DFT results

[one-shot HSE06 on r2SCAN+rVV10 orbitals and geometries] free-standing ZrO₂ slab (parent phase: polar orthorhombic Pca21, orientation: (001), cation layers: 8), polar axis c, with 1 × (F⁻ added on the positive face and O replaced by F on the negative face) per 27 Å² cell (remark: not checked against measurements; rough, as the bare film leaves this phase): energy change relative to the clean slab per surface charge pair added, with HF uptake and H₂O release (negative if favourable) = -1.278 eV
[r2SCAN+rVV10] free-standing Hf₀.₅Zr₀.₅O₂ slab (parent phase: tetragonal P42/nmc, orientation: (100), cation layers: 8), indexed on a 3.6 × 3.6 × 5.2 Å cell, Hf and Zr in alternate planes, with 3 H2O taken up on each face per 37 Å² cell (remark: this method missed its lab check; it may have no barrier to the lower form; rough, as the bare film leaves this phase; only metastable): reaction energy per H₂O taken up by the bare film (negative if exothermic) = -1.363 eV
[one-shot HSE06 on r2SCAN+rVV10 orbitals and geometries] free-standing HfO₂ slab (parent phase: tetragonal P42/nmc, orientation: (100), cation layers: 8), indexed on a 3.6 × 3.6 × 5.2 Å cell, with 1 × (O replaced by NH) on each face per 37 Å² cell (remark: not checked against measurements; the film left that phase as it relaxed, and what it became depends on the search; rough, as the bare film leaves this phase): reaction energy relative to the bare film per O replaced by NH, with NH₃ consumed and H₂O released (negative if favorable) = 1.136 eV